At the DFT-HSE06 level, GeMoO4 (Cmmm) (temperature: 300) (remark: without scattering by spins) shows a lattice thermal conductivity (LTC) along the highest-LTC direction, HSE06-BTE, 300 K of 23.79 W/(m·K), an isotopically pure mean κL at 300 K (HSE06, BTE) of 20.01 W/(m·K), a 300 K lattice thermal conductivity (LTC) along a from the Peierls–Boltzmann equation using HSE06 of 23.79 W/(m·K), a lattice thermal conductivity along the b axis at 300 K from the Boltzmann transport equation with HSE06 of 15.59 W/(m·K) and a lattice part of the thermal conductivity parallel to c at 300 K (Boltzmann transport theory, HSE06 hybrid DFT) of 18.77 W/(m·K).
According to DFT-r2SCAN, AuGeTe (Pmn21) has an rms Fermi velocity of 6.23 10⁵ m/s, an a-axis plasma frequency of 4.86 eV, a plasma frequency ωp along b of 1.01 eV and a c-axis plasma frequency of 3.66 eV.
According to r2SCAN+rVV10, a (110)-oriented surface of BiBa3O (Pm-3m) has an E_vac − EF of 2.6 eV.
At the Boltzmann equation in the hybrid HSE06, with Pb's mass set to 87.6 level, PbSn(BO3)2 (R-3) (temperature: 300, mass of: Pb, mass: 87.6) shows an orientationally averaged κph at T = 300 K from the BTE with HSE06 force constants and an artificial mass for one element of 4.97 W/(m·K), a lattice thermal conductivity along the most conductive direction at 300 K from the Boltzmann transport equation (HSE06, atomic mass of one element changed) of 5.87 W/(m·K), a lowest directional κL at 300 K from the HSE06 phonon Boltzmann transport equation with one element's mass modified of 3.17 W/(m·K), a HSE06 BTE anisotropy factor of κ_lat (max/min over directions) at T = 300 K with the mass of one atomic species changed of 1.85, an average isotopically pure lattice thermal conductivity at 300 K (BTE, HSE06, atomic mass of one element changed) of 5.03 W/(m·K) and an average phonon linewidth-to-frequency ratio at 300 K from the HSE06 Boltzmann transport equation with the mass of one element altered of 2.10 %.
According to r2SCAN+rVV10, AlMnZr (Amm2) has a current spin polarization of 37 %, an rms Fermi velocity of 2.28 10⁵ m/s, a smallest principal plasma frequency of 1.79 eV, a ρλ product of 27.7 10⁻¹⁶ Ω m², a ρλ along the best axis of 24.9 10⁻¹⁶ Ω m² and a ρλ figure of merit along the least favorable axis of 34.2 10⁻¹⁶ Ω m².
According to r2SCAN+rVV10, Al2Ca2Se5 (P-3m1) has an incompressibility of 37 GPa.
According to r2SCAN+rVV10, MgLi2SiSe4 (I-42m) has a net magnetization of 0.0 μ_B/atom.
According to DFT-HSE06, Ag2MgGeS4 (Pc) has a calculated VBM–CBM gap of 2.6 eV.
According to derived from Berry phases for the Born charges (r2SCAN+U), Ti3MnLi2O8 (P31c) has a maximum principal-axis Born charge Z* for Ti of 7.25 e.
According to r2SCAN+U, double perovskite MnCoSm2O6 has a theoretical density of 7.46 g/cm³ and an energy relative to competing phases of -54 meV per atom.
At the DFT-r2SCAN level, Ga4SnSb2Se (I-4) shows a net magnetization of 0.0 μ_B/atom.
At the DFT-r2SCAN level, AlRh4Sc3 (P4/mmm) shows a cell volume per atom of 16 Å³ per atom.
At the phonons alone in r2SCAN, at 300 K level, Rh4Sr3Si4 (I-43m) shows an electron mean free path λ at 300 K (r2SCAN, with any SOC correction) of 4.7 nm and a ρph(300 K) of 81.54 μΩ-cm.
At the HSE06, on the structure from r2SCAN, of the electrons alone, at long wavelengths level, CuGd3O6 (P-1) shows a HSE06 birefringence of 0.371 and a refractive index n (HSE06) of 2.171.
According to DFT-r2SCAN, the (121) surface of BeZnSn2As4 (I-4) has a surface formation energy of 0.8 J/m2.
According to a model fitted to full electron-phonon transport (PBEsol, on bands fitted to HSE06's, with spin-orbit coupling), cotunnite-type barium bromide chloride has a peak directionally averaged thermoelectric power factor for holes, predicted by a model fit to full matrix elements of 0.9 μW/(cm K²).
At the DFT-r2SCAN level, BaSr2OsO8 (P2/m) shows a heat of formation of -2.1 eV/atom.
According to r2SCAN+rVV10, SnZnSbP (Cc) has a lattice thermal conductivity along the most conductive direction at 300 K (BTE, r2SCAN) of 13.67 W/(m·K).
According to DFT-r2SCAN, chalcopyrite BeSnAs2 (I-42d) has a G of 47 GPa and an elastic modulus (E) of 114 GPa.
According to DFT-r2SCAN, CdTm2Ge2 (P4/mbm) has a lowest mode Grüneisen parameter among Γ-point phonons above 50 cm⁻¹ of 1.18, a mode Grüneisen parameter of the highest-frequency zone-center phonon of 1.31, a pressure coefficient of the highest zone-center phonon frequency of 3.86 cm⁻¹ per GPa, a highest Γ-point phonon frequency without LO–TO splitting of 251 cm^-1, a pressure-induced shift rate of the highest-frequency Raman peak of 3.86 cm⁻¹ per GPa and a bulk modulus K under hydrostatic loading of 85 GPa.
According to DFT-HSE06, Ta2BiO6F (Imma) (carriers: electrons) has a smallest same-k energy difference, up to 5 eV, between the lowest conduction band and the next near the conduction band minimum in HSE06 without spin-orbit interaction of 0.68 eV.
At the DFT-r2SCAN level, ZnTi3N2 (P63/mmc) shows a relative spread of the superconducting gap over the Fermi surface (r2SCAN, with any SOC correction) of 269 %, a λL (clean limit) of 90 nm, a ξ_clean (r²SCAN, incl. spin-orbit coupling correction, if any) of 1061 nm, an electron–phonon coupling constant times mean square phonon energy (r2SCAN, including any spin–orbit correction) of 438 meV² and an ω_log (r2SCAN, with any SOC correction) of 20.5 meV.
According to r2SCAN, harmonic, Zn2BaO3 (Cmc21) has a softest optical mode frequency at the Γ point (r2SCAN, negative for an unstable mode) of 63 cm^-1, a largest vibrational wavenumber at the Brillouin-zone centre (r2SCAN, LO shift omitted) of 580 cm^-1, a DFT (r2SCAN) frequency of the lowest-lying period-doubling lattice mode (imaginary taken as negative) of -16 cm^-1, a r²SCAN minimum phonon frequency (negative if imaginary, otherwise set to 0) of -16 cm^-1 and a maximum phonon frequency (r2SCAN) of 588 cm^-1.
According to DFT-r2SCAN, CdSr3O4 (Cmmm) has a cell volume per atom of 16 Å³ per atom.
At the DFT-r2SCAN level, MnAl2Si (P63/mmc) shows a heat of formation of -0.2 eV/atom.
At the DFT-r2SCAN level, Zr4MgN5 (C2/m) shows a net magnetization of 0.0 μ_B/atom.
According to r2SCAN+rVV10, HfSnSe3 (Pnma) has a heat of formation of -1.1 eV/atom.
At the DFT-r2SCAN level, a (100)-oriented surface of NiMgP (Pnma) (no spin) shows a surface formation energy of 1.2 J/m2.
According to r2SCAN+rVV10, Ta2W (I4/mmm) has a G of 65 GPa and an elastic modulus (E) of 179 GPa.
At the HSE06, of the electrons alone, at long wavelengths level, Nb3LaO9 (C2/m) shows an optical anisotropy Δn of 0.069 and an index of refraction (n) of 2.211.
According to optB86b-vdW, GaPtSr2 (R3m) has a theoretical density of 5.57 g/cm³, an energy relative to competing phases of 40 meV per atom and a DOS at the Fermi level of 0.88 per eV per atom.
At the r2SCAN+rVV10 level, SnZnNa2O4 (Pc) shows a theoretical density of 4.27 g/cm³, an energy relative to competing phases of 142 meV per atom and an atomization energy per atom of 4.11 eV/atom.